{"compound": "Nb2Mn3Si(20-21) surface", "space_group": "P63/mmc", "method": "r2SCAN meta-GGA", "specific surface energy [J m-2]": 2.35}